Calculated properties

- P6/mmm YSi2(10-11) on P42/mnm SnO2(100): r2SCAN+rVV10 with HSE06 band edges (remark: this method failed a lab check: a barrier's change between two metals on one substrate) Schottky barrier Φn -0.42 eV, Schottky barrier Φp 3.28 eV
- Si(111)/TiSi(001) heterointerface with B atoms occupying Si sites, 1.95×10¹⁴ per cm²: DFT-HSE06 (remark: another sort of site lies lower; a lone dopant may differ; an idealized interface; the same calculation in r2SCAN failed its lab check) n-type SBH 0.86 eV, Schottky barrier height for holes 0.29 eV
- K0.5Ag0.5Ta0.75Nb0.25O3/LaScO3 interface on a (001) GdScO3 substrate: a dielectric-dependent hybrid + SOC (remark: this method failed a lab check: barrier for electrons) CBM of LaScO3 relative to K0.5Ag0.5Ta0.75Nb0.25O3 2.725 eV
- 1L WSSe (S side down) in contact with TiN (100): r2SCAN+rVV10 with HSE06 band edges (remark: this method failed a lab check: a barrier's change between two contacts, against spectra) Schottky barrier Φn 0.133 eV, Schottky barrier Φp 1.797 eV
- cubic CdS (100) deposited on tetragonal InPS4 (100): r2SCAN+rVV10 work of separation per unit area 0.59 J/m², shortest distance across the interface 2.10 Å, interface dipole (ID) 0.00 eV
- crystalline Zr3HfN4 deposited on Al2O3, with 4.5 O/nm² at the interface: DFT-r2SCAN (remark: a learned potential made the glass; this method failed its lab check) metal gate effective work function 4.269 eV
- orthorhombic Cr3C2 (001) deposited on cubic YMg (110): r2SCAN+rVV10 work of separation per unit area 3.28 J/m², shortest distance across the interface 2.51 Å, contact potential difference 1.03 eV
- MoP deposited on GaAs (001): r2SCAN with HSE06 band edges (remark: this method failed its lab check) Schottky barrier Φn 1.01 eV, Schottky barrier Φp 0.21 eV
- orthorhombic Zn2SnO4 (001) [spinel (100)] deposited on orthorhombic RuSb2 (010): r2SCAN+rVV10 work of separation per unit area 1.28 J/m², shortest distance across the interface 1.99 Å, interface dipole (ID) 0.14 eV
- cubic DyH2 (111) deposited on hexagonal AlN (10-10): r2SCAN+rVV10 (remark: this method failed a lab check: work of separation) work of separation per unit area 1.67 J/m²
- hexagonal LaZn5 (0001) deposited on rhombohedral La4Ti3O12 (0001): r2SCAN+rVV10 shortest distance across the interface 2.06 Å, interface dipole (ID) 2.43 eV
- tetragonal Pr2O2Te (103) deposited on trigonal BaMg2As2 (0001): r2SCAN+rVV10 work of separation per unit area 0.99 J/m², shortest distance across the interface 1.98 Å, interface dipole (ID) -0.29 eV
- Cu host with Hg solute at T = 650 K: DFT-r2SCAN grain boundary segregation free energy -0.519 eV, most negative segregation energy -0.887 eV, volume change per dissolved impurity atom 9.758 Å^3
- rhombohedral NaLuS2 (0001) deposited on rock-salt CdO (100): r2SCAN+rVV10 work of separation per unit area 0.60 J/m², shortest distance across the interface 2.20 Å, interface dipole (ID) -1.55 eV
- InxAl1−xP (x = 0.3125)/AlAs1−xPx (x = 0.4375) interface on a (001) GaAs substrate: HSE06 + SOC CBM of AlAs0.5625P0.4375 relative to In0.3125Al0.6875P -0.071 eV, VBM of In0.3125Al0.6875P relative to AlAs0.5625P0.4375 -0.102 eV, theoretical energy gap of In0.3125Al0.6875P 2.087 eV, theoretical energy gap of AlAs0.5625P0.4375 1.914 eV
- Cr deposited on In2AsP (001): r2SCAN with HSE06 band edges (remark: this method failed a lab check: a barrier's change between two contacts on one III–V crystal; this method failed a lab check: a barrier's change between two nitrides or other such compounds on Si or Ge) Schottky barrier Φn 0.05 eV, Schottky barrier Φp 0.70 eV